C2 Si1 Zr1 [P3m1] was studied in PW91 (remark: doubtful), where its me* equals 0.25 mₑ.
Within SCAN, Cu2O [Pn-3m] (-1.5% biaxial strain in the (001) plane, other dimensions held) is found to have a me* of 0.94 mₑ. In the lab, unstrained Cu2O (Pn-3m) shows an electron mass of 0.96 m_e.
Within revPBE+D3(BJ), zinc blende ZnS [F4̄3m] is found to have a me* of 0.18 mₑ. Experimentally, ZnS (F-43m) has an electron mass of 0.34 m_e (cubic).
Within LDA (VWN), Li3Sb [Fm-3m] (+3.6% shear strain between [001] and [110]) (remark: doubtful: differences from other cells or methods may come from unequal k-meshes, smearings or other settings) is found to have a me* of 0.37 mₑ.
Within PBE, C2 Hf1 Si1 [P3m1] (+3% strain along [11̄00], no Poisson relaxation) is found to have a me* of 0.37 mₑ.
B1 N1 [P6̄m2] ((0001) in-plane biaxial strain of -4.5%) was studied in rev-vdW-DF2, where its me* equals 0.73 mₑ.
fluorite CdF₂ was studied in GLLB-SC, where its me* equals 0.47 mₑ. Experimentally, it has an electron mass of 0.4 m_e.
zinc-blende GaSb [F-43m] (at 1 GPa) was studied in LDA (remark: doubtful: the gap is so narrow that the bands may be inverted), where its me* equals 0.02 mₑ. In the lab, GaSb (cubic (Td), F-43m) at ambient pressure shows an electron mass of 0.042 m_e (single crystal).
Within AM05+SOC, zinc-blende CdTe [F-43m] (-1.5% biaxial strain in the (110) plane) is found to have a me* of 0.05 mₑ. In experiments on unstrained CdTe (F-43m), the electron mass is 0.11 m_e (density-of-states).
cubic BAs [F4̄3m] ((001) in-plane biaxial strain of +3%) was studied in PBE, where its me* equals 0.31 mₑ.
zinc blende AlP was studied in PBEsol, where its me* equals 0.32 mₑ.
Within PBE, K2Te [Fm-3m] is found to have a me* of 0.30 mₑ.